DFT results

Compound	System	Functional	Remark	Average effective coordination number of Ga	Average Ga bond length [Å]	Average atoms-in-molecules (AIM) charge on gallium [e]	min. Ga–Ga pair distance [Å]	Separation of the closest Ga–V_O pair [Å]	Average change in the vectors between bonded atoms far from any dopant [Å]
a free-standing (100) film of 6 cation layers cut from polar orthorhombic (Pca21) Hf0.5Zr0.5O2	polar axis c, Hf and Zr in alternate planes, 1×2 cell, bare, doped with 2 Ga for Hf and 1 O vacancy per 51 Å² cell, dopants in the outermost cation layer at the face with the lower vacuum level before doping	r2SCAN+rVV10	not checked against measurements; the doped film is only metastable	4.25	1.893	1.90	3.62	2.53	0.01